| Compound | Space group | Case | Functional | Remark | Result |
|---|---|---|---|---|---|
| HfNi₂Si₂ | I4/mmm, tetragonal | r²SCAN geometry | r²SCAN + Boltzmann transport with a constant mean free path | this method missed its lab check | single-band carrier concentration at 295 K from the absolute value of the mean RH 8.36 ×10²² cm⁻³; Hall mobility per nm of mean free path at 295 K 0.767 cm2/V·s |
| interstitial O in amorphous In-Ga oxide (In:Ga = 1:5) | - | at a site where it rests at charge 0 as a peroxide ion, with O bonded to Ga at 1.91 Å, Ga at 2.04 Å, and O bonded to Ga at 2.08 Å, Ga at 2.21 Å | HISS | a learned potential made the glass; not checked against measurements, and a related check on crystals missed; a single hole may be bound too weakly; one site in one model; includes a lasting rearrangement of the glass | acceptor level (-1/0) below Ec 1.31 eV; double acceptor level (-2/-1) below Ec 1.96 eV; acceptor level (-1/0) above Ev 2.96 eV; double acceptor level (-2/-1) above Ev 2.31 eV |
| freestanding (110)-oriented tetragonal HfO₂ (P42/nmc) thin film with a thickness of 6 cation layers | - | planes indexed in a 3.6 Å × 3.6 Å × 5.2 Å cell, 3 O → 2 N exchanges at a coverage of 1 per 26 Å² cell on each face | HSE06 on r²SCAN+rVV10 geometries | not checked against measurements | parent bulk phase energy with the monoclinic (P21/c) bulk set to zero 154.7 meV per cation |
| amorphous InGaZnO4 of low density (5.53 g/cm³) | - | O atom (bonded to 3 Ga; 2.44 Å from the defect) at an O vacancy holding one H (charge +1; as H on metal; the missing O was bonded to 1 In, 1 Ga and 1 Zn; nearest metals Ga at 1.7 Å, Zn at 2.0 Å, In at 2.3 Å, Ga at 2.8 Å and Ga at 3.3 Å) | r²SCAN | not checked against measurements; a learned potential made the glass; includes a lasting rearrangement of the glass; without the cell's charged background, about 0.2 eV higher per unit of positive charge; with the core hole its sign may differ | initial-state O 1s core-level shift (CLS) from the mean O binding energy in the defect-free film 1.26 eV; O 1s binding energy shift in the initial-state approximation, relative to the same atom without the defect 0.40 eV |
| La-doped monoclinic HfO₂ (P21/c) with La on 6.25% of cation sites and charge-compensating vacancies on 1.56% of O sites | - | cell and ions relaxed to zero stress, single Hf₃₀La₂O₆₃ SQS cell | HSE06 on r²SCAN+rVV10 geometries | not checked against measurements | theoretical bandgap energy (counting any defect levels) 5.14 eV |
| Mo(110) whose terrace holds 3.6 F atoms per nm² | - | etch step *MoO2 + *F → MoO2F(g) (the Mo is an adatom, and takes F from the terrace), 1.12 nm² surface cell | rev-vdW-DF2//r²SCAN+rVV10 | not checked against measurements; a higher saddle may lie on the way | reaction barrier 1.02 eV; reverse barrier height referenced to the adsorbed products 0.26 eV |
| CCC on Ru(101̄5) | - | - | r²SCAN+rVV10//rev-vdW-DF2 | the same calculation in rev-vdW-DF2 missed its lab check | energy of formation from CH₄(g) and H₂(g) 4.27 eV |
| α-cristobalite SiO₂(101) slab with single (Q3) silanols at a coverage of 4.9 nm⁻² | - | surface O atom (bonded to Si, and to Si of the adsorbate; 0.4 Å below the adsorbate-free surface's top heavy atom) beside the adsorbed product of the step O-Si(OEt)3* + H2O → O-Si(OH)(OEt)2* + EtOH (earlier: Si(OEt)4 binds at O-H and loses OEt as EtOH), 0.61 nm⁻² coverage | r²SCAN ΔSCF on r²SCAN+rVV10 geometries | its lab check passed, but had no case like this; the product may have lower forms | oxygen 1s ionisation energy referred to the adsorbate-free surface's vacuum level after calibration against a single measured line 538.09 eV; ΔBE(O 1s) vs. the substrate peak 0.11 eV; O 1s BE shift from the substrate line (initial-state part only) 0.10 eV; final-state contribution to the O 1s core-level shift relative to the substrate peak 0.01 eV |
| the reaction AlH(CH3)2I* → AlH(CH3)I* + CH3* on Al-terminated Al3Ta(110) | - | - | harmonic transition-state theory on optB88-vdW//rev-vdW-DF2 | the same calculation in rev-vdW-DF2 missed its lab check on barriers | log10(kf/s⁻¹) at 200 °C 2.8; log10(kf/s⁻¹) at 300 °C 4.4; log10(kf/s⁻¹) at 400 °C 5.5; log10 of the reverse rate coefficient in s⁻¹ per surface site at 300 °C, for unit coverages of the reacting species 1.7 |
| 4H-SiC (P63mc) doped with germanium to 3.0×10²¹ cm⁻³ (6.25% of the carbon sites) | - | dopants: neutral and periodic, site: hexagonal, neighbors: 4 Si, lattice: undoped r2SCAN, site symmetry: 3m, SOC: off | LAK on r²SCAN geometries | not checked against measurements; another form is close in energy, and other methods may prefer it | conduction electron group velocity as a fraction of the undoped band's at the filling level for one electron per dopant atom, corrected for folding by the dopant superlattice 0.97; spectral weight of the unfolded conduction band at the hypothetical EF for n = N_dopant 77 %; fraction of conduction-band weight on germanium at the level one electron per dopant would fill to 5.3 %; pre-doping CB weight on the replaced atom at EF for 1 e⁻ per dopant 1.4 % |
| originally adsorbate-free β-Si₃N₄(101̄0) following uptake of 4.5 Cl atoms nm⁻² | - | reaction Cl(g) → Cl(surface), 1.32 nm² surface cell | HSE06//r²SCAN+rVV10 | not checked against measurements; a rebuilt layer, which a real surface needn't reach | mean energy change of the reaction on going from zero to this coverage -3.81 eV |
| N on O's site in amorphous In-Ga oxide (In:Ga = 1:1) | - | at an O site originally bonded to Ga at 1.85 Å, Ga at 1.88 Å, Ga at 2.04 Å | r²SCAN | a learned potential made the glass; not checked against measurements, and a related check on crystals missed; the RPA puts such levels lower in energy; one site in one model | transition level (-1/+1) below Ec 0.33 eV |
| Si₄₀O₄₀N₁₈C₁₀H₁₄ model of amorphous SiOCN with 11 at.% hydrogen | - | one HF molecule | r²SCAN on r²SCAN+rVV10 geometries | not checked against measurements; the glass is a bond-switching model; for the intact gas, which may also react with the glass; in some cells one of the path's saddles is unconfirmed, so the barrier may be too low, or the gas only turns or shifts at the saddle | median permeation barrier over 5 cells (highest point on the lowest-barrier path through the glass, relative to the free gas) -0.07 eV; median diffusion barrier over 5 cells (highest point on the lowest-barrier path through the glass, relative to the lowest-energy site) 0.63 eV |
| potassium–mercury neutral-atom pair in isolation | - | lowest-lying state found, central collision (b = 0), energy in the centre-of-mass frame | scalar-relativistic PBE0 | not checked against measurements | distance of closest approach r0 at E = 1000 eV 0.632 Å; distance of closest approach r0 at E = 3000 eV 0.4442 Å |
| bond-breaking step that turns adsorbed (CH₃)₃CNH₂ into adsorbed CH₃C(CH₂)(CH₃)NH₂ plus hydrogen adatom on N/Ti-terminated TiN(100) | - | - | harmonic transition-state theory on optB88-vdW//rev-vdW-DF2 | the same calculation in rev-vdW-DF2 missed its lab check on barriers | log10(kf/s⁻¹) at 200 °C -1.9; log10(kf/s⁻¹) at 300 °C 0.5; log10(kf/s⁻¹) at 400 °C 2.2; log10 of the reverse rate coefficient in s⁻¹ per surface site at 300 °C, for unit coverages of the reacting species 6.8; log10 of the reactive uptake coefficient per gas-surface collision at T = 300 °C -6.8 |
| one W atom on free-standing monolayer 1H-MoS₂ with one S vacancy in the top face, under 6% biaxial tensile strain | - | - | HSE06+rVV10 on r²SCAN+rVV10 geometries | the same calculation in r2SCAN+rVV10 missed its lab check | binding strength at the deepest site, measured from the isolated atom (positive if bound) 6.21 eV; transition-state energy for penetration relative to the free atom -5.20 eV; ΔE at the most stable site, relative to an adatom on the defect-free sheet -0.23 eV; transition-state energy for passing through the sheet, relative to an adatom on the pristine sheet 0.78 eV |
| the gas-phase dissociation Ru(allyl)I → Ru(allyl) + I | - | - | CCSD(T)//ωB97X-D3(BJ) | not checked against measurements | 0 K bond dissociation energy 3.00 eV |
| dissociation of gaseous Ir(SiH₃)(CO)₃ into Ir(CO)₃ and SiH₃ | - | - | B2GP-PLYP-D3(BJ)//ωB97X-D3(BJ) | not checked against measurements | 0 K bond dissociation energy 3.24 eV |
| NaCl-type MgO with 1 Be substituted for Mg per 16 formula units | - | (001) film clamped to the lattice of TiN, space group Cm, pseudocubic axes a ≤ b, single domain at 0 K and fixed strain | LDA | the same calculation in r2SCAN+rVV10 missed its lab check; r2SCAN+rVV10 misses the rise in permittivity seen in real (Be,Mg)O films | mean static dielectric constant ε0 10.1; static relative permittivity along the film normal 9.50; εs along a 10.4; b-axis static dielectric constant 10.4; c-axis static dielectric constant 9.50 |
| am-In₂O₃ | - | O atom (bonded to 4 In; 3.86 Å from the defect) at an O vacancy holding one H (charge -1; as H on metal; the missing O was bonded to 3 In; nearest metals In at 2.1 Å, In at 2.4 Å, In at 2.5 Å, In at 3.2 Å and In at 3.6 Å) | r²SCAN | such values missed their lab check; a learned potential made the glass; it may ionize in a larger cell; metals trap two of the electrons, and in HSE06 such forms are almost never as stable as charge +1; includes a lasting rearrangement of the glass | ¹⁷O C_Q 2.59 MHz; ηQ 0.89 |
| thermal ALD of rhodium on Rh(111) with RhCp(C2H4)2 as the precursor, O₂ as the first co-reactant and CH₃OH as the second | - | doses: 10 Pa for 2 s then 100 Pa for 10 s then 100 Pa for 10 s, with 5 s purges | a mean-field microkinetic model on optB88-vdW//rev-vdW-DF2 (worse than guessing on published processes) | this model missed its lab check; depends on steps whose barriers are unknown; the model has no sink for the precursor's carbon, so any that stays limits growth | lower bound of the atomic layer deposition temperature window, scanned over 50–400 °C 125 °C |
| sodium–calcium neutral-atom pair in isolation | - | lowest state found, E(AB) − E(A) − E(B) | scalar-relativistic LDA | not checked against measurements | interatomic potential energy U(r) at r = 0.125 Å 10992.8 eV; interatomic potential energy U(r) at r = 0.15 Å 8031.4 eV; interatomic potential energy U(r) at r = 0.2 Å 4641.9 eV; interatomic potential energy U(r) at r = 0.25 Å 2906.1 eV; interatomic potential energy U(r) at r = 0.3 Å 1950.6 eV; interatomic potential energy U(r) at r = 0.35 Å 1390.6 eV |
| organosilica glass (SiCOH) with Si:CH3 = 3:1 (model composition Si₃₀C₁₀O₅₅H₃₀) | - | reaction Si-O + H2O → Si-OH + H-O of one molecule with one Si-O bond, one representative site, d(Si–O) = 1.6 Å, ∠Si–O–Si = 145°, attacked Si bound to 4 O, leaving O to 2 Si | r²SCAN on r²SCAN+rVV10 geometries | barely checked against measurements; the glass is a bond-switching model; probably about 0.2 eV too low, to judge by coupled cluster on molecules | relative TS energy ΔETS (w.r.t. the gas-phase reactant and guest-free glass) 1.37 eV; Ea (from the molecule's lowest state next to the bond) 1.58 eV |
| dangling bond on an As atom back-bonded to one As, one Ga and one In, near the interface between Al₂O₃ and In₀.₅Ga₀.₅As(001) terminated by As | - | 0.9 Å deep in In₀.₅Ga₀.₅As, interface 1, top As-terminated In₀.₅Ga₀.₅As(001)/Al₂O₃ interface | HSE06 | one site in one model; the carrier is trapped on other atoms nearby; this method failed its lab check on Si and SiC | effective electron correlation energy, U_eff, of the defect in charge state 0 0.48 eV |
| H-Ge(110) surface with each top Ge atom singly terminated | - | etch step (*Ge)(*GeH)GeF2 + HCl(g) → (*Ge)GeClF2 + *GeH2 (HCl breaking the Ge-Ge chain bond; once the site has reacted with 1 HF), 1.36 nm² surface cell | transition-state theory on r²SCAN+rVV10 | this method missed its lab check on barriers | base-10 logarithm of the reaction rate in s⁻¹ per unoccupied site, starting from the gaseous reactant at 1 Torr and 25 °C -17.0; base-10 logarithm of the reaction rate in s⁻¹ per unoccupied site, starting from the gaseous reactant at 1 Torr and 250 °C -8.6; base-10 logarithm of the reaction rate in s⁻¹ per unoccupied site, starting from the gaseous reactant at 1 Torr and 600 °C -3.9; log10 of the forward rate constant (s⁻¹) at 25 °C, starting from the adsorbed reactant -11.7; log10 of the forward rate constant (s⁻¹) at 250 °C, starting from the adsorbed reactant -1.5; log10 of the forward rate constant (s⁻¹) at 600 °C, starting from the adsorbed reactant 4.0 |
| the reaction CH3NC(CH3)NC* + O* → CH2NC(CH3)NC* + OH* on Ni(111) | - | - | RPBE//rev-vdW-DF2 | not checked against measurements | energy change of the surface reaction, each species adsorbed on its own 0.51 eV |
| amorphous gallium zinc oxide with an atomic Ga:Zn ratio of 1:2 | - | metal atom (of those within 4 Å) whose 1s level changes most at interstitial H (charge +1) | LAK ΔSCF on r²SCAN geometries | not checked against measurements; a learned potential made the glass; most sites include a lasting rearrangement of the glass | 1σ spread of the Ga 2p core-level binding-energy shift over 5 sites where that atom is Ga 0.28 eV |
| rutile titanium dioxide | P4₂/mnm, tetragonal | Ba-for-Ti substitution (BaTi) | DD-RSH-CAM | a further charge may be stable | most positive thermodynamically stable charge state 0.00 e; lowest stable defect charge state -2 e |
| the reaction acac* + CH3OH* → Hacac* + CH3O* on Ir(111) | - | Hacac: acetylacetone (enol), acac: acetylacetonate | harmonic transition-state theory on rev-vdW-DF2 | this method missed its lab check on barriers | log10 of the forward reaction rate per site in s⁻¹ at unit coverages and 200 °C 9.8; log10 of the forward reaction rate per site in s⁻¹ at unit coverages and 300 °C 10.4; log10 of the forward reaction rate per site in s⁻¹ at unit coverages and 400 °C 10.8 |
| S at the Cu(111)/Ta₂N(0001) coincidence interface (trigonal Ta₂N, Ta-terminated) | - | areal solute density 1/0.72 nm⁻², commensurate 13:9 surface cells, θ = 13.9°, ε(Ta₂N) = -1.2%, -1.2% | RPBE | the same calculation in r2SCAN missed its lab check; an idealized interface, with no sites tried inside the Ta2N; the conductor would break within itself first | Rice-Wang change in work of separation per solute atom, solute on the Cu fracture surface (negative if embrittling) -1.13 eV |
| wurtzite gallium nitride | P6₃mc, hexagonal | Ga on the N site (GaN), charge +3, spin 1/2, about Cs symmetry, nucleus: N with 4 Ga at 1.93 to 1.96 Å, 2.91 Å from the atom with the most spin, mean of 2 alike | r²SCAN on HSE06 geometries | this charge is never the stable one | quadrupolar coupling constant CQ for nitrogen-14 0.45 MHz; spin density integrated over the atom's Voronoi cell 0.100 electrons |
| Zn/W co-substituted wurtzite AlN with cation-site fractions of 25% Zn and 8.33% W | - | cell and ions relaxed to zero stress, single Al₃₂Zn₁₂W₄N₄₈ SQS cell | r²SCAN+rVV10 | - | crystal volume per cation-sublattice site 22.12 Å³; c-to-a ratio 1.601; average internal parameter u 0.3790 |